Computed values

slab model of the orthorhombic Pca21 ZrO₂ (100) surface (free-standing, 6 cation layers), polar axis c, 1×2 cell, bare, doped with 1 Al for Zr and 1 F for O per 51 Å² cell, dopants in the second cation layer by one-shot HSE06 on r2SCAN+rVV10 orbitals and geometries (remark: not checked against measurements) => incorporation energy per incorporated Al, from α-Al2O3 plus HF, with m-ZrO₂ and H₂O as by-products -0.657 eV per Al